First-principles data

olivine-type beryllium aluminate
functional: r2SCAN meta-GGA
mean Bader basin volume (Be): 1.3 Å³
mean Bader basin volume (Al): 3.2 Å³
mean Bader basin volume (O): 12.3 Å³

C4H4ClN3 in P21/c
functional: r2SCAN+rVV10
mean Bader basin volume (C): 9.1 Å³
mean Bader basin volume (H): 4.2 Å³
mean Bader basin volume (N): 14.2 Å³
mean Bader basin volume (Cl): 27.4 Å³